Calculated properties

| Compound | Symmetry | Theory | Result |
|---|---|---|---|
| HfNi<sub>2</sub>Cu | No. 139 | r2SCAN meta-GGA | Im ε<sub>inter</sub> at ħω = 0.5 eV 1.4; Im ε<sub>inter</sub> at ħω = 0.75 eV 7.4; Im ε<sub>inter</sub> at ħω = 1 eV 19; Im ε<sub>inter</sub> at ħω = 1.25 eV 33; Im ε<sub>inter</sub> at ħω = 1.5 eV 26; Im ε<sub>inter</sub> at ħω = 2 eV 26 |
| PtGe | No. 12 | r2SCAN meta-GGA | Im ε<sub>inter</sub> at ħω = 3 eV 14; Im ε<sub>inter</sub> at ħω = 5 eV 10 |